{"compound": "MgYRh", "space_group": "P31m", "system": "Hf substituting for Y, 1 in 9", "method": "r²SCAN-L", "remark": "doubtful: it includes the strain energy of another functional's geometry", "energy of substitution [eV]": 0.62}
{"compound": "HfSnTe4", "space_group": "No. 36", "system": "substitutional bismuth impurity at the tellurium site (Bi_Te) (site 4 of 4), substituted fraction x = 1/24", "method": "PET-OMAD-S (machine-learned potential)", "remark": "doubtful: it includes the strain energy of another functional's geometry", "energy of substitution [eV]": 0.77}
{"compound": "Al2As7In5", "space_group": "No. 119", "system": "substitutional titanium impurity at the indium site (Ti_In) (site 3 of 3), substituted fraction x = 1/10", "method": "r2SCAN", "energy of substitution [eV]": 0.22}
{"compound": "α-germanium telluride", "system": "substitutional vanadium impurity at the germanium site, substituted fraction x = 1/16", "method": "LDA", "remark": "doubtful: it includes the strain energy of another functional's geometry", "energy of substitution [eV]": 0.93}
{"compound": "HfTaN", "space_group": "P4/nmm", "system": "Bi substituting for Ta, 1 in 8", "method": "r²SCAN+SOC", "remark": "doubtful: it includes the strain energy of another functional's geometry", "energy of substitution [eV]": 3.39}
{"compound": "rock-salt magnesium selenide", "space_group": "No. 225", "system": "substitutional iridium impurity at the magnesium site (Ir_Mg), substituted fraction x = 1/16", "method": "TPSS", "remark": "doubtful: it includes the strain energy of another functional's geometry", "energy of substitution [eV]": 4.74}
{"compound": "SrAg2S2", "space_group": "P-3m1", "system": "Pb substituting for Sr, 1 in 9", "method": "r2SCAN", "energy of substitution [eV]": 3.70}
{"compound": "Nb3Ir", "space_group": "Pm-3n", "system": "Zn substituting for Ir, 1 in 8", "method": "PBEsol", "energy of substitution [eV]": 1.65}
{"compound": "Cl6CrNa3", "space_group": "No. 163", "system": "substitutional selenium impurity at the chlorine site (Se_Cl), substituted fraction x = 1/24", "method": "r²SCAN+rVV10", "remark": "doubtful: it includes the strain energy of another functional's geometry", "energy of substitution [eV]": 2.90}
{"compound": "FrNa2S4Sb", "space_group": "No. 121", "system": "substitutional tin impurity at the antimony site (Sn_Sb), substituted fraction x = 1/4", "method": "PBEsol", "energy of substitution [eV]": 0.53}
{"compound": "antimony telluroiodide", "space_group": "No. 12", "system": "substitutional bromine impurity at the tellurium site (Br_Te), substituted fraction x = 1/12", "method": "SevenNet-0+D3(BJ) (machine-learned potential)", "energy of substitution [eV]": -0.84}
{"compound": "Cu2In", "space_group": "No. 227", "system": "substitutional gallium impurity at the indium site (Ga_In), substituted fraction x = 1/8", "method": "PET-OMAD-S (machine-learned potential)", "energy of substitution [eV]": 0.10}
{"compound": "ZrIrPtZn", "space_group": "I-4m2", "system": "Nb substituting for Zr, 1 in 8", "method": "LDA", "remark": "doubtful: it includes the strain energy of another functional's geometry", "energy of substitution [eV]": 0.96}
{"compound": "Ga2LaPdPt", "space_group": "No. 67", "system": "substitutional iron impurity at the platinum site (Fe_Pt), substituted fraction x = 1/6", "method": "r2SCAN", "energy of substitution [eV]": 2.59}
{"compound": "L12 AuCu3", "system": "substitutional palladium impurity at the gold site (Pd_Au), substituted fraction x = 1/8", "method": "r2SCAN", "remark": "doubtful", "energy of substitution [eV]": -0.39}
{"compound": "MgYCu2", "space_group": "Fm-3m", "system": "Ti substituting for Y, 1 in 8", "method": "PBEsol", "energy of substitution [eV]": 0.35}
{"compound": "Ag2BaSSiTe3", "space_group": "No. 8", "system": "substitutional boron impurity at the silicon site (B_Si), substituted fraction x = 1/4", "method": "optB88-vdW", "remark": "doubtful: it includes the strain energy of another functional's geometry", "energy of substitution [eV]": 1.06}
{"compound": "cubic Laves phase LaRh2", "system": "substitutional silver impurity at the rhodium site (Ag_Rh), substituted fraction x = 1/16", "method": "optPBE-vdW", "remark": "doubtful: it includes the strain energy of another functional's geometry", "energy of substitution [eV]": 0.80}
{"compound": "kagome-staircase nickel orthovanadate", "system": "substitutional aluminum impurity at the vanadium site (Al_V), substituted fraction x = 1/4", "method": "HSE06", "remark": "doubtful: it includes the strain energy of another functional's geometry", "energy of substitution [eV]": 3.60}
{"compound": "Cu2GeTe4Zn", "space_group": "No. 121", "system": "substitutional niobium impurity at the germanium site (Nb_Ge), substituted fraction x = 1/5", "method": "PET-OMat-S+D3(BJ) (machine-learned potential)", "energy of substitution [eV]": 0.63}
{"compound": "Ge2N8Si3Zr", "space_group": "No. 44", "system": "substitutional arsenic impurity at the nitrogen site (As_N) (next to 1 Ge and 3 Si), substituted fraction x = 1/16", "method": "HSE06", "remark": "doubtful: it includes the strain energy of another functional's geometry", "energy of substitution [eV]": 3.76}
{"compound": "Al3Cu", "space_group": "No. 139", "system": "substitutional mercury impurity at the aluminum site (Hg_Al) (site 1 of 2), substituted fraction x = 1/24", "method": "LDA", "remark": "doubtful: it includes the strain energy of another functional's geometry", "energy of substitution [eV]": -0.18}
{"compound": "CdZn2S3", "space_group": "P63mc", "system": "Au substituting for Zn (site 2 of 2), 1 in 16", "method": "r2SCAN", "energy of substitution [eV]": 2.97}
{"compound": "Cd4Se5TeZn2", "space_group": "No. 156", "system": "substitutional phosphorus impurity at the selenium site (P_Se) (site 2 of 5), substituted fraction x = 1/15", "method": "vdW-DF-C09", "remark": "doubtful: it includes the strain energy of another functional's geometry", "energy of substitution [eV]": 1.55}